Computed values

According to rVV10, ZrSeTe (space group P63mc) (lattice fixed to that of MoSeTe) has a mean distance to the nearest neighbour of 2.744 Å and a mean distance from the Zr site to its 6 nearest neighbours of 2.795 Å.
At the PBE0@PBE level, an atomically thin sheet of SrPbPBr (lattice fixed to that of SrPbPI) (remark: doubtful) shows an ionization potential of 6.7 eV.
At the PET-MAD-S 1.6+D3(BJ) (machine-learned potential) level, Ca2H2ClBr (space group P4mm) (remark: without LO-TO splitting) shows a top optical phonon of 1039 cm⁻¹.
At the WC level, Ba3Ti2SnO9 (space group Cmmm) (remark: doubtful) shows a mean electron mass of 1.37 electron masses.
At the PET-OMat-S (machine-learned potential) level, ordered Mg0.5Zn0.5Ga0.5Al1.5O4 (space group R3m) ((0001) plane strained biaxially by -0.8%) shows a volume of 10 Å³ per atom.
At the HSE06+D4 level, Cu2ThN2 (space group P-3) (at 6 GPa) shows a computed band gap of 2.0 eV.
At the PBEsol level, an atomically thin sheet of ScInSe2Te shows a mean distance to the nearest neighbour of 2.743 Å, a height between the outermost atoms of 6.524 Å, a lattice constant a of 3.949 Å and a mean distance from the In site to its 6 nearest neighbours of 2.797 Å.
At the BLYP level, LaBiAl2O6 (space group I-42m) (remark: doubtful) shows a hole mass (harmonic mean over directions) of 1.323 m_e.
At the MACE-MPA-0 (machine-learned potential) level, CoNiSi4 (space group R-3m) (under uniaxial strain of -2% in the [11-20] direction) shows an energy relative to the unstrained cell of 2.991 meV/atom and a uniaxial stress, positive in tension of -3.555 GPa.
At the PBE level, InScO3 (space group C2/m) ((010) plane strained biaxially by +1%) shows an energy relative to the unstrained cell of 1.975 meV/atom and a mean in-plane stress, positive in tension of 2.680 GPa.
According to PBEsol, CdAl2S4 (space group Fd-3m) (lattice fixed to that of ZnAl2S4) has a mean electron mass of 0.44 electron masses.
At the SevenNet-l3i5+D3(BJ) (machine-learned potential) level, ordered Hf0.25Zr0.75O2 (space group I-42m) (at 3 GPa) shows a volume of 11 Å³ per atom.
At the PBEsol level, ordered Ta0.5Nb0.5C (space group P-6m2) shows a density of states within about 0.2 eV of the Fermi level of 0.441 states/eV per atom and a mean Fermi velocity of 6.031 10⁵ m/s.
According to PBEsol, FeNiF4 (space group Cmmm) has a net moment of 0.4 μB per atom.
According to r2SCAN, CuMg (space group Pm-3m) (applied [001]–[110] shear of +1.5%) has a density of states within about 0.2 eV of the Fermi level of 0.276 states/eV per atom, a mean Fermi velocity of 12.06 10⁵ m/s, an energy relative to the unstrained cell of 0.589 meV/atom and a shear stress of 0.924 GPa.
According to PET-MAD-S 1.6+D3(BJ) (machine-learned potential), InAl2BN4 (space group Cm) (at 6 GPa) has a volume of 9 Å³ per atom.
At the PBEsol level, double perovskite Ba2CaTeO6 (remark: doubtful) shows a static permittivity of 19.
At the TPSS level, NbCrGe (space group P-62m) (+3% uniaxial strain along [0001]) shows a computed band gap of 0.0 eV.
At the PBE+U level, Sr4LaMn5O13 (space group Pm) shows a net moment of 0.9 μB per atom.
According to PBEsol, E-phase TiNiSi (under biaxial strain of +2% in the (001) plane, other dimensions fixed) has a density of states within about 0.4 eV of the Fermi level of 0.573 states/eV per atom, an energy relative to the unstrained cell of 13.01 meV/atom and a mean in-plane stress, positive in tension of 7.756 GPa.
According to CHGNet 0.3.0 (machine-learned potential), FeGe2 (space group Fmmm) ((001) plane strained biaxially by -2%) has an energy relative to the unstrained cell of 2.973 meV/atom and a mean in-plane stress, positive in tension of -1.369 GPa.
At the PBEsol level, Pb2AlTaO6 (space group P4/mmm) shows a computed band gap of 1.5 eV.
At the PBE level, WNiSi (space group Amm2) shows a volume of 13 Å³ per atom.
According to SevenNet-0 (machine-learned potential), CoFeNi6 (space group Cmmm) (remark: without LO-TO splitting) has a top optical phonon of 297 cm⁻¹.